[transition-state theory on HSE06-D3(BJ)//r2SCAN+rVV10 with a CCSD(T) cluster correction] non-crystalline SiO₂ bearing 4.1 surface OH groups per nm², reaction (O)2SiH(NMe2)* + H2O → (O)2SiH(OH)* + HNMe2 (co-reactant's ligand exchange; following O-H* + SiH(NMe2)3 → O-SiH(NMe2)2* + HNMe2 and then O-H* + O-SiH(NMe2)2* → (O)2SiH(NMe2)* + HNMe2; the grafted Si is bonded to two O of the surface), calculated in a cell of 1.45 square nanometers (remark: r2SCAN+rVV10 missed its lab check on barriers; one patch of a glass that a learned potential made): log10 of the pseudo-first-order rate constant (s⁻¹) for reaction of a free site with the gas at 1 Torr and 100 °C = -3.3, log10 of the pseudo-first-order rate constant (s⁻¹) for reaction of a free site with the gas at 1 Torr and 200 °C = -2.3, log10 of the pseudo-first-order rate constant (s⁻¹) for reaction of a free site with the gas at 1 Torr and 300 °C = -1.7, log10 of the pseudo-first-order rate constant (s⁻¹) for reaction of a free site with the gas at 1 Torr and 400 °C = -1.2, log10 surface reaction rate constant (s⁻¹, from the adsorbed state, 100 °C) = 1.6, log10 surface reaction rate constant (s⁻¹, from the adsorbed state, 200 °C) = 3.8
[r2SCAN molecular dynamics] HfO₂, recoil event initiated on the hafnium sublattice, monoclinic baddeleyite, a < b < c, β = 99°, 7-fold coordinated by O, 192-atom cell at 0 K, recoil about 3° off [010] and 38° from the nearest bond direction, path passing 1.3 Å from the O atom 1.6 Å ahead: maximum kinetic energy of any atom other than the PKA at a recoil energy of 11.9 eV = 0.7 eV, maximum kinetic energy of any atom other than the PKA at a recoil energy of 14.3 eV = 0.7 eV, maximum kinetic energy of any atom other than the PKA at a recoil energy of 17.2 eV = 0.7 eV, maximum kinetic energy of any atom other than the PKA at a recoil energy of 20.6 eV = 1.0 eV, maximum kinetic energy of any atom other than the PKA at a recoil energy of 24.8 eV = 1.4 eV, maximum kinetic energy of any atom other than the PKA at a recoil energy of 29.7 eV = 2.1 eV